DFT results

When the (110) facet of CuFe2InSe4 (I-42m) (terminated by Se over 2 Fe, from the bulk band edges) is calculated with r²SCAN, the CBM depth below vacuum is 4.85 eV.

When a random alloy of Sr3V1.25Ti0.75O7 (I4/mmm) is calculated with r2SCAN+U, the volume per atom is 12.7 Å³/atom.

When Sr4Te3S (P2/c) is calculated with r2SCAN+rVV10, the calculated smallest direct band-gap energy E_g,dir is 2.07 eV and the calculated E_g (with SOC) is 1.84 eV.

We ran r2SCAN with HSE06 band edges on Mg vacancy in MgZn7Se8 (F-43m) (remark: further charges may be stable) and found that its charge-state transition level (1−/2−) referenced to the VBM is 1.09 eV and its charge-state transition level (1−/2−) under the CBM is 1.40 eV.

We ran r2SCAN with HSE06 band edges on Si(N) in Ba4TiN4 (P-1) (atomic position 2i: 0.08, 0.64, 0.14) (remark: further charges may be stable) and found that its N_unpaired (q = +3) is 0.00, its N_unpaired (q = +2) is 1, its N_unpaired (q = +1) is 0.00 and its N_unpaired (q = -1) is 0.00.

We ran HSE on Vac(Si) in beta-Ca2SiO4 (remark: further charges may be stable) and found that its charge-state transition level (2+/1+) referenced to the VBM is 1.49 eV, its charge-state transition level (2+/1+) under the CBM is 5.15 eV, its charge-state transition level (1+/0) referenced to the VBM is 1.68 eV, its charge-state transition level (1+/0) under the CBM is 4.97 eV, its charge-state transition level (0/2−) referenced to the VBM is 2.70 eV and its charge-state transition level (0/2−) under the CBM is 3.94 eV.

When a H(i)-H(i) pair in h-BN (P63/mmc) is calculated with HSE (remark: H_i–H_i(+2) is lower with its parts further apart), the charge-state transition level (2+/0) referenced to the VBM is 1.08 eV and the charge-state transition level (2+/0) under the CBM is 4.47 eV.

When N on O's site in SrZr4(AsO4)6 (R-3) (site 18f at 0.01 0.18 0.09) is calculated with DD-RSH-CAM, the charge-state transition level (1+/0) referenced to the VBM is 3.37 eV, the charge-state transition level (1+/0) under the CBM is 5.61 eV, the charge-state transition level (0/1−) referenced to the VBM is 4.74 eV and the charge-state transition level (0/1−) under the CBM is 4.24 eV.

When the (100) facet of luzonite Ga3AlAs4 (terminated by a half-occupied layer of Ga over 2 As, from the bulk band edges) is calculated with r²SCAN, the CBM depth below vacuum is 3.67 eV.

When the (100) facet of CaNiP2O7 (P-1) (terminated by O over O) is calculated with r2SCAN+U, the occupied surface-state level above the bulk VBM is 0.71 eV, the unoccupied surface-state position below the conduction band edge is 0.30 eV and the tensile surface stress τ averaged over in-plane directions is 1.1 N/m.

We ran r²SCAN on the (0001) facet of K4Ru(NO2)6 (R-3) (terminated by K over 3 O) and found that its surface energy σ is 0.18 J/m².

We ran r²SCAN on the (101) surface of chalcopyrite CdSiAs2 (I-42d) (ending in half a plane of As over Cd, from the bulk band edges) and found that its valence band maximum below the vacuum level is 4.74 eV.